Computed values

r2SCAN gives the Bi_Ta defect in tantalum nitride (space group No. 187) (chemical potentials bounded by the elemental phases or spontaneous vacancy formation, competing compounds not considered) (remark: not checked against measurements) a solution energy of Bi under Ta-rich conditions, relative to bulk Bi of 7.45 eV and a solution energy of Bi under N-rich conditions, relative to bulk Bi of 4.79 eV. optB86b-vdW on r²SCAN geometries gives the Re_Ru defect in RuTi (space group No. 221) (chemical potentials bounded by the elemental phases or spontaneous vacancy formation, competing compounds not considered) (remark: not checked against measurements) a solution energy of Re under Ru-rich conditions, relative to bulk Re of 0.41 eV and a solution energy of Re under Ti-rich conditions, relative to bulk Re of -1.12 eV. r2SCAN gives the Nb_i defect in ruthenium monosilicide (space group No. 221) (remark: not checked against measurements; it pushes an atom of Si off its site) a Nb defect formation energy (reference: elemental bulk Nb) of 7.08 eV. r²SCAN on r²SCAN+rVV10 geometries gives one Ne atom in TiSi2O6 in the amorphous state (guest in the most stable position of one cell, its centre 2.91 Å from the nearest atom of the empty glass, nearest guest–host pair Ne–O at 3.11 Å) (remark: not checked against measurements; a learned potential made the glass; bonds of the glass change; counted from a lower form of the glass) a gas insertion energy E_ins (w.r.t. the free gas, negative for binding) of -0.08 eV. PBEsol on r²SCAN geometries gives an extra Co atom in amorphous As2Se3 (charge -1, Fermi level at mid-gap, mean over cells' lowest sites) (remark: not checked against measurements; a learned potential made the glass; the guest binds to a flaw of the glass in some cells) an E_sol vs. bulk Co of 0.08 eV and an insertion energy relative to an isolated Co atom of -5.74 eV. optB86b-vdW on r²SCAN geometries gives the Mo_i defect in iridium oxide (space group No. 136) (remark: not checked against measurements) a Mo defect formation energy (reference: elemental bulk Mo) of 2.40 eV. PBEsol on r²SCAN geometries predicts that interstitially incorporated V in amorphous TiB2 (relaxed from the largest voids, site-averaged) (remark: not checked against measurements; a learned potential made the glass; the glass settled further at some sites) has an E_sol vs. bulk V of -1.24 eV. RPBE on r²SCAN geometries predicts that the Au_i defect in hafnium carbide (space group No. 225) (remark: not checked against measurements; it pushes an atom of C off its site) has an Au defect formation energy (reference: elemental bulk Au) of 7.49 eV. optB86b-vdW on r²SCAN geometries gives the Mg_Nb defect in Nb4N3 (space group No. 139) (lowest-energy inequivalent site) (remark: not checked against measurements) a solution energy of Mg relative to bulk Mg and bulk Nb of 0.34 eV. RPBE on r²SCAN geometries gives the Cr_Zr defect in zirconium diboride (space group No. 191) (chemical potentials bounded by the elemental phases or spontaneous vacancy formation, competing compounds not considered) (remark: not checked against measurements; may not be converged with the cell's size) a solution energy of Cr under Zr-rich conditions, relative to bulk Cr of 3.23 eV and a solution energy of Cr under B-rich conditions, relative to bulk Cr of 0.24 eV. RPBE on r²SCAN geometries gives the Ca_Os defect in osmium (space group No. 194) (remark: not checked against measurements) a Ca defect formation energy (reference: elemental bulk Ca) of 3.39 eV. PBEsol on rescaled r²SCAN geometries gives fluorine trapped by the nitrogen vacancy in vanadium nitride (space group No. 187) (F with 6 V and 8 N neighbors, incl. vacancy formation, μ_F from HF with H2 released, μ_N from pure N) (remark: not checked against measurements) a heat of solution without zero-point correction of 3.53 eV and a dissolution energy with r2SCAN zero-point correction of 3.50 eV. PBEsol on r²SCAN geometries gives the Sb_Si defect in tungsten disilicide (space group No. 139) (chemical potentials bounded by the elemental phases or spontaneous vacancy formation, competing compounds not considered) (remark: not checked against measurements; may not be converged with the cell's size) a solution energy of Sb under W-rich conditions, relative to bulk Sb of 2.00 eV and a solution energy of Sb under Si-rich conditions, relative to bulk Sb of 2.67 eV. r2SCAN predicts that interstitially incorporated W in amorphous HfO2 (net charge +2, Fermi energy at midgap, cell average over ground-state sites) (remark: not checked against measurements; a learned potential made the glass) has an E_sol vs. bulk W of 2.54 eV and an insertion energy relative to an isolated W atom of -5.39 eV. RPBE on r²SCAN geometries predicts that interstitially incorporated Ge in amorphous Ta4N (relaxed from the largest voids, site-averaged) (remark: not checked against measurements; a learned potential made the glass) has an E_sol vs. bulk Ge of -0.89 eV. PBEsol on r²SCAN geometries predicts that densified a-SiO2 with one extra La atom (q = 0, ensemble mean over amorphous models, lowest-energy site in each) (remark: not checked against measurements; the glass is a bond-switching model) has an E_sol vs. bulk La of 0.32 eV and an insertion energy relative to an isolated La atom of -4.43 eV.